DFT results

At the DFT-PBE level, MnP-type PdGe (Pnma) shows a formation enthalpy of -0.46 eV/atom.